Calculated properties

monoclinic HfO2, oxygen self-interstitial, charge -1, spin 1/2, about C1 symmetry, nucleus: Hf with 8 O at 2.05 to 2.32 Å, 2.18 Å from the atom with the most spin / hybrid DFT (HSE06) (remark: this charge is never the stable one; the isotropic part lacks core polarization) / principal component of A(¹⁷⁷Hf) with the smallest absolute value -20.1 MHz / principal component of A(¹⁷⁷Hf) with the second-largest magnitude -20.9 MHz / largest-magnitude principal value of the ¹⁷⁷Hf hyperfine tensor -22.5 MHz